Simulation summary

crystal  space group  method  formation energy per atom [eV/atom]
tetragonal tantalum titanium carbide TaTiC2  No. 123  MACE-MPA-0 (machine-learned potential)  -0.82